Q: What does DFT (LDA) give for a thin film exposing the (100) face of HfAu4Ga (~7 Å thick ({110} of the parent tetragonal lattice), outermost Au replaced by Ag)?
A: The calculated band gap is 0.00 eV.

Task: estimate the hybrid DFT (HSE06) result for the (11-20) facet of TiMo3Ga2C2 in P3m1, #156 (7.6 Å thick layer).
Answer: calculated band gap 0.00 eV

Task: estimate the DFT (r2SCAN) result for the (010) facet of ordered In0.6Al0.4P0.6Sb0.4 in Cm, #8 (6.3 Å thick layer).
Answer: calculated band gap 0.70 eV

Task: estimate the DFT (r2SCAN) result for the (11-20) facet of Ir2Co5 in R-3m, #166 (5.2 Å thick layer).
Answer: calculated band gap 0.00 eV

Task: estimate the hybrid DFT (HSE06) result for the (100) facet of MgLaPt in P4/nmm, #129 (4.2 Å thick layer).
Answer: calculated band gap 0.00 eV

Q: What does TASK give for a thin film exposing the (0001) face of MgGa2 (thickness ≈ 10 Å, In substituted for the outermost Ga)?
A: The calculated band gap is 0.00 eV.

Q: What does TASK give for LaBi2Sc3O9 in Cm?
A: The calculated band gap is 3.43 eV.

Q: What does DD-r2SCANH give for Cu3TaSSe3 in R3m, #160?
A: The calculated band gap is 2.74 eV.

Task: estimate the hybrid DFT (HSE06) result for the (010) facet of Ca3Co4Ga2 in C2/m, #12 (6.1 Å thick layer).
Answer: calculated band gap 0.00 eV

Q: What does HISS give for Nb5Mo4Fe in P4/mmm, #123?
A: The calculated band gap is 0.00 eV.

Q: What does DFT (LDA) give for CdSnZn2Te4 in I-4, #82?
A: The calculated band gap is 0.35 eV.

Task: estimate the HISS result for the (010) facet of Y6Rh5Cu in Cmmm, #65 (7.2 Å thick layer).
Answer: calculated band gap 0.00 eV